[PBEsol] amorphous InGaZnO4 surface model (OH coverage = 6.9 nm⁻²), band of the bend of OH bonded to Ga and In (the lower in wavenumber of 2 such; one mode per cell) at the reacting site after the step O-ZrCl3* + H2O → O-ZrCl2(OH)* + HCl (earlier: ZrCl4 binds at O-H and loses Cl as HCl), supercell cross-section 1.2 nm² (remark: not checked against measurements; one small patch, and a learned potential made the glass; other bonds also changed, which the equation doesn't show; the product may have lower forms; rough, from few k-points): infrared intensity per cell, sum of the two in-plane polarizations = 46 km/mol
[rev-vdW-DF2] hydroxylated monoclinic HfO2(-111) with terminal and bridging OH densities of 2.3 and 2.3 nm⁻² respectively, band of the O-H stretch of OH bonded to Hf and Ru (one mode per cell) at the reacting site after the step O-H* + Ru(EtCp)(dmpd) → O-Ru(EtCp)* + Hdmpd (dmpd = 2,4-dimethylpentadienyl), supercell cross-section 1.3 nm² (remark: the product may have lower forms): mean length of the bonds involved in the stretch = 0.970 Å